Calculated properties

formula; symmetry; system; functional; remark; lattice thermal conductivity (LTC) with 1 × 10^21 defects/cm^3 at room temperature [W m-1 K-1]
4H-SiC; P63mc; Pd on C's site, 4H polytype, hexagonal (h) C site, neutral, averaged over directions; r²SCAN + T-matrix and Boltzmann transport; "this method missed its lab check; rough, as it's largely extrapolated to long waves"; 45.4